Computed values

crystal; symmetry; theory; layer thickness d (between outermost atomic centres) [Å]; bulk layer spacing d [Å]; min. interlayer contact length [Å]
BiScCl6; C2; r²SCAN+rVV10; 2.91; 5.87; 3.58